Compound	Symmetry	System	Method	Remark	Result
clean 4H-SiC (11-20)	-	C atom (in C5H7O2; bonded to 3 H and C; one of 2 alike) of reacted acetylacetone (enol) (split into C5H7O2 (on C and Si) and H (on C)), adsorbate coverage of 0.93 per nm²	r2SCAN on r2SCAN+rVV10 geometries	other products may be lower	ground-state q_Bader(C) 0.07 e; final-state partial charge on C from Bader analysis, including the charge of the core hole -1.08 e; Bader electrons gained by the adsorbate upon core-hole creation (overestimates the charge transfer) 0.23
the product complex of the gas-phase silylation Ru(CH2CHCH2)2(cod) + SiH4 → Ru(CH2CHCH2)(SiH3)(cod) + CH3CHCH2	-	singlet; cod: 1,5-cyclooctadiene	ωB97X-D3(BJ)	-	Ru-C internuclear distance for the bond broken in going from reactants to products 2.19 Å; Ru-C MBO (bond broken on reaction) 1.14; H-Si internuclear distance for the bond broken in going from reactants to products 2.67 Å; H-Si MBO (bond broken on reaction) 0.00; Ru-Si internuclear distance for the bond formed in going from reactants to products 2.43 Å; Mayer bond order for the ruthenium–silicon bond established in the course of the reaction 0.79
amorphous In-Zn-O with In:Zn = 1:2	-	Zn atom (bonded to 4 O; 3.79 Å from the defect) at interstitial H (charge +1; as a hydroxyl; nearest metals Zn at 2.3 Å, Zn at 2.4 Å, Zn at 2.5 Å, In at 2.6 Å and Zn at 2.7 Å)	LAK on r2SCAN geometries	such values missed their lab check; a learned potential made the glass; includes a lasting rearrangement of the glass	⁶⁷Zn NMR quadrupolar coupling parameter C_Q 12.7 MHz
reactant complex of the gas-phase insertion Ti(CH3)2Cp2 + SiCl2 → Ti(SiCl2CH3)(CH3)Cp2	-	total electron spin 0	ωB97X-D3(BJ)	-	entropy relative to the separated reactants at 298 K and 1 bar -181.7 J/(mol K); Hirshfeld fragment charge (first reactant) 0.45 e
HI on the Si-terminated tetragonal WSi2(112) surface at an initial O coverage of 14.5 atoms/nm²	-	lateral cell area: 1.24 nm²	rev-vdW-DF2	the surface itself rearranges; the layer has a lower arrangement that the search missed; may include a further rebuilding of the surface	q_Bader(ads) 0.16 e; adsorption-induced work function change -0.56 eV; wavenumber of the stiffest harmonic adsorbate mode 2166 cm^-1
MgAl2O4 spinel	Fd-3m	Pt_{Mg}, at the chemical-potential limit giving the lowest formation energy, Δμ(Pt) = 0 eV, Δμ(Mg) = -5.14 eV (elemental references)	r2SCAN with HSE06 band edges	the defect may not keep this charge in a larger cell; an unsure finite-size correction; not checked against measurements	formation energy E_f of the defect with charge +4 for a Fermi level at the top of the valence band -1.20 eV
amorphous Ta2O5 with 4.7 OH/nm²	-	reaction O-H* + O-AlMeCl* → (O)2AlCl* + CH4 (later ligand exchange; following O-H* + AlMe2Cl → O-AlMeCl* + CH4; the grafted Al is bonded to one O and two OH of the surface), lateral cell area of 1.27 nm²	r2SCAN+rVV10	one patch of a glass that a learned potential made	d(H–C) at the TS (bond formed) 1.43 Å; TS bond length of the O–H bond that is cleaved 1.24 Å; TS bond length of the Al–C bond that is cleaved 2.09 Å; lower bound on the imaginary vibrational wavenumber of the transition state 1128 cm^-1
the aqueous cleavage of the Si-N bond of SiF3-N(SiH3)2 (a cluster model of silicon nitride) by OH⁻	-	6 further explicit waters, etchant at 1 mol/L, associative path	r2SCAN-D4/SMD//B3LYP-D4	this method missed its lab check	free energy of the pre-reaction complex with respect to the isolated reactants at 25 °C 27.3 kJ/mol; free energy of intermediate 1 (adduct) at 25 °C with respect to the separated reactants -74.5 kJ/mol; free energy of intermediate 2 (an adduct) with respect to the isolated reactants at 25 °C -34.2 kJ/mol; Gibbs energy ΔG of transition state 3 (involving 3 hydrogen transfers) at 25 °C referenced to the reactants at infinite separation -11.0 kJ/mol; G_rel of the 3rd intermediate (adduct, T = 25 °C, zero at isolated reactants) -57.1 kJ/mol; free energy of the product complex with respect to the isolated reactants at 25 °C -91.9 kJ/mol
MgO	Fm-3m	V_{O}-Na_{Mg} pair, charge state +1	DFT-r2SCAN	-	average net Bader charge of 4 oxygen atoms at a distance of 2.4 Å from the defect centre -1.65 e; average net Bader charge of 4 magnesium atoms at a distance of 2.5 Å from the defect centre 1.65 e; average net Bader charge of 4 oxygen atoms at a distance of 3.1 Å from the defect centre -1.68 e; Bader charge on a single O atom at 3.2 Å from the defect centre -1.65 e; Bader charge on a single Mg atom at 3.4 Å from the defect centre 1.65 e; average net Bader charge of 4 oxygen atoms at a distance of 3.7 Å from the defect centre -1.68 e
V_Ga-H complex near the interface of Al2O3 on GaN(0001)	-	0.8 Å inside GaN from interface 1, Al2O3/GaN on the (0001) Ga face	DFT-HSE06	one site in one model; this method missed its lab check	A_iso(14N) of the atom with the highest spin population, q = +1 36.6 MHz
cubic GaAs	-	H_{i}-S_{As} pair, charge +1, spin 1/2, about C3v symmetry, nucleus: As with 4 Ga at 2.44 to 2.45 Å, 8.52 Å from the atom with the most spin, mean of 3 alike	r2SCAN on HSE06 geometries	this charge is never the stable one; rough, as it's sensitive to the k-mesh	⁷⁵As NQCC -5.31 MHz
α-cristobalite SiO2(101) slab bearing 4.9 single silanols (≡Si-OH) per square nanometer of surface	-	band of the Si-O stretch of OH bonded to Si (one mode per cell) at the reacting site after the step B-O-H* + Hf(NMe2)4 → B-O-Hf(NMe2)3* + HNMe2 (earlier: BCl3 binds at O-H and loses Cl as HCl, then H2O replaces the grafted group's Cl with OH, releasing HCl (twice)), A_cell = 1.6 nm²	r2SCAN+rVV10	the product may have lower forms	average length of the stretching bonds 1.608 Å; bond-parallel Cartesian force constant k_∥ between the two bonded atoms 29.4 eV/Å²; contribution of the assigned motion to the band 67 %
MoSi2	I4/mmm	Fe_{Mo}	PBEsol on r2SCAN geometries	not checked against measurements; may not be converged with the cell's size	solution energy of Fe relative to bulk Fe and bulk Mo 1.34 eV
bare Rh(111)	-	Br atom (bonded to Si, and to Rh of the surface; one of 3 alike) of intact adsorbed SiBr4, coverage 1.01 per nm²	RPBE ΔSCF on r2SCAN+rVV10 geometries	not checked against measurements; at best metastable, as a reacted form is lower	Br 3d5/2 BE shift (after adding the work function of the surface without adsorbates, reference: Br attached to Si in SiBr4 vapor) -1.25 eV
aqueous cleavage of the Si-As bond of SiH2(OH)-AsH2 (a cluster model of arsenic-doped silicon) by water (helped by H3PO4)	-	3 extra explicit H2O, [etchant] = 1 M, direct route, no adduct	r2SCAN-D4/SMD//B3LYP-D4	this method missed its lab check	free energy of the pre-reaction complex with respect to the isolated reactants at 25 °C 15.3 kJ/mol; ΔG(TS1) vs. separated reactants (H transfer, 25 °C) 64.1 kJ/mol; ΔG (separated reactants → intermediate, bond uncleaved, T = 25 °C) 64.4 kJ/mol; Gibbs energy of the second transition state relative to the separated reactants (Si-O forms, Si-As breaks and H transfer, 25 °C) 66.8 kJ/mol; free energy of the product complex with respect to the isolated reactants at 25 °C -45.7 kJ/mol
α-AlF3(01-12), five-coordinated site	-	ligand transfer F* + SiCl(CH3)3 → Cl* + SiF(CH3)3, which hands Cl to a top Al atom (originally bonded to 5 F), A = 1.92 nm² per surface cell	r2SCAN+rVV10	not checked against measurements	initial-state adsorption energy E_ads (negative values indicate binding) -1.15 eV; ΔE_rxn (separated reactants → adsorbed products, before desorption) -1.20 eV
monoclinic HfO2	-	V_{O}-V_{O} pair, 3-fold Hf-coordinated O site (mean distance 2.08 Å) and 3-fold Hf-coordinated O site (mean distance 2.08 Å), total magnetic moment 1 μB for q = +3 and 0 μB for q = +2	DFT-r2SCAN	the pair isn't bound at some charges; this method missed its lab check	(3+/2+) thermodynamic transition level above the valence band edge 2.53 eV; (3+/2+) thermodynamic transition level below the conduction band edge 2.05 eV
fluorinated wurtzite ZnO(10-10) with 11.9 F per nm²	-	Cl atom (bonded to Hf; Cl-Hf 2.33 Å) of intact adsorbed HfCl4, adsorbate coverage of 0.75 per nm²	HSE06 ΔSCF on r2SCAN+rVV10 geometries	not checked against measurements; the surface is metastable, as it has a lower form; at best metastable, as a reacted form is lower; a bond of the surface opens	Cl 2p3/2 binding energy shift relative to Cl bonded to Hf in gas-phase HfCl4 -1.05 eV
beta-Ga2O3	C2/m	Ca on Ga's site next to Li on Ga's site, charge -2, spin 1/2, on the Ga site with 4 O at a mean 1.84 Å and the Ga site with 6 O at a mean 2.00 Å, about C1 symmetry, nucleus: Ca with 6 O at 2.15 to 2.36 Å, part of the defect, 2.28 Å from the atom with the most spin	r2SCAN on HSE06 geometries	-	C_Q(⁴³Ca) -3.56 MHz; Voronoi atomic spin population ρ -0.002 electrons
alpha-Al2O3	R-3c	Si on Al's site next to interstitial H, net spin 1 μB at charge -1 and 0 μB at charge -2, in a metastable form at charge -1	HISS	it has rearranged away from the named sites; such values missed their lab check	relaxation energy in charge state -1, from the equilibrium geometry of charge state -2 2.33 eV; Huang–Rhys factor in charge state -1, starting from the geometry of charge state -2 37; accepting-mode phonon energy ħΩ for charge state -1, along the -1/-2 configuration coordinate 58 meV; relaxation energy in charge state -2, from the equilibrium geometry of charge state -1 2.35 eV; Huang–Rhys factor in charge state -2, starting from the geometry of charge state -1 34; accepting-mode phonon energy ħΩ for charge state -2, along the -1/-2 configuration coordinate 64 meV
amorphous InGaZnO4 with 6.9 OH/nm²	-	band of the antisymmetric deformation of SiH3 bonded to O (the lower in wavenumber of 2 such; one mode per cell) at the reacting site after the step O-H* + SiH3(NiPr2) → O-SiH3* + HNiPr2, A_cell = 1.2 nm²	DFT-PBEsol	such values missed their lab check in r2SCAN+rVV10; one small patch, and a learned potential made the glass; the product may have lower forms	harmonic frequency 883 cm^-1
PbF2 bulk phase	Fm-3m	etch reaction PbF2(s) + PMe3(g) → PbF2(PMe3)(g)	rev-vdW-DF2//r2SCAN+rVV10	only r2SCAN+rVV10 has a lab check's verdict	overall reaction energy per atom removed 1.39 eV
fully H-covered Ge(111) surface (one terminal H per first-layer Ge)	-	band of the antisymmetric C-H stretch of CH3 bonded to N (the lower in wavenumber of 2 such; 9 modes per cell) at the reacting site after the step Ge-H* + Hf(NMe2)4 → Ge-Hf(NMe2)3* + HNMe2, A_cell = 1.2 nm²	r2SCAN+rVV10	the product may have lower forms	harmonic vibrational frequency of the band's lowest mode 2992 cm^-1; harmonic vibrational frequency of the band's highest mode 3013 cm^-1
rutile GeO2 (P42/mnm) with H at 2.08% of the O positions and a dopant density of 1.5 × 10²¹ /cm³	-	neutral dopants arranged periodically, fixed undoped r2SCAN cell, without spin-orbit interaction	LAK on r2SCAN geometries	the same calculation in HSE06 missed its lab check	Drude effective mass in the c direction of the dopant-free host with the same number of electrons in rigid bands 0.429 m₀; m_opt,⊥c (undoped host, RBA, matched electron concentration) 0.527 m₀
interstitial N2 in amorphous In-Zn-O (In:Zn = 1:5)	-	averaged over sites bordering voids	HSE06 + transition-state theory with r2SCAN prefactors	a learned potential made the glass; not checked against measurements; a lower hop is often missed; one hop doesn't show how mobile it is	log10(Γ/s⁻¹) for N2 site-to-site hopping via the lowest barrier, q = 0, T = 100 °C -7.8; log10(Γ/s⁻¹) for N2 site-to-site hopping via the lowest barrier, q = 0, T = 250 °C -1.8; log10(Γ/s⁻¹) for N2 site-to-site hopping via the lowest barrier, q = 0, T = 400 °C 1.5
clean AlN(10-10) slab	-	surface Al atom (bonded to 3 N, and to Cl of the adsorbate; 0.1 Å below the adsorbate-free surface's top heavy atom) beside reacted SiHCl3 (split into Cl2HSi (on Al and N) and Cl (on Al)), adsorbate coverage of 1.08 per nm²	r2SCAN+rVV10	other products may be lower	minimum bond distance r_min(Al–N) 1.76 Å; max. Al-N bond distance 1.88 Å; distance from surface Al to the bonded Cl atom of the adsorbate 2.30 Å
clean Si(001)-2×1 at an in-plane strain of +3.0%	-	neutral Te atom on Si's site, lateral cell area of 2.51 nm²	HSE06-D3(BJ)//r2SCAN+rVV10	r2SCAN+rVV10 missed its lab check; its electronic state is in doubt	ΔE(9→3) between dimer rows, negative when favorable -0.78 eV; E(layer 3, under a dimer row) − E(layer 9) -0.73 eV; segregation energy from the ninth to the fourth atomic layer (between the dimer rows), negative if favourable -0.71 eV; E_seg, 9th → 6th layer (negative if favorable) -0.43 eV
Ni3Si	Pm-3m	Hf diffusion by exchange with a vacancy, starting from Hf_Ni + V_Ni, lowest-energy pair with Hf moved to the Si site	DFT-r2SCAN	this method missed its lab check; an upper bound	activation energy of diffusion at a fixed vacancy concentration 0.73 eV
amorphous Ga-Zn-O with Ga:Zn = 2:1	-	O atom (bonded to 1 Ga and 2 Zn at 1.80 to 1.94 Å), pristine structure from quench run 6	HSE06 on r2SCAN geometries	such values missed their lab check; a learned potential made the glass	¹⁷O NMR quadrupolar coupling parameter C_Q 5.99 MHz
bare Ni(111) substrate	-	ordered monolayer of the carboxylic acid C5H10O2 (R-COOH → RCOO* + ½ H2, R = butyl), areal density 4.81 nm⁻², 1-molecule supercell	optB88-vdW on rev-vdW-DF2 geometries	not checked against measurements	reaction energy per molecule relative to the uncoated surface and gas-phase molecules (negative = favorable) -1.39 eV
Zr substituting for one Ru atom 0.8 Å beneath the stepped Ru(10-15) surface	-	-	r2SCAN+rVV10 on rescaled rev-vdW-DF2 geometries	the same calculation in rev-vdW-DF2 missed its lab check on pure metals	E_f(Zr_Ru) with respect to solid Zr and Ru -1.90 eV; segregation energy relative to the equivalent site 3.9 Å below the surface (negative if this site is favored) -1.25 eV
amorphous Ga-Zn-O with Ga:Zn = 1:5	-	Zn atom (bonded to 4 O at 1.97 to 2.15 Å), pristine structure from quench run 5	DFT-r2SCAN	such values missed their lab check; a learned potential made the glass	⁶⁷Zn NMR quadrupolar coupling parameter C_Q 28.6 MHz; asymmetry parameter of the nuclear quadrupole interaction 0.50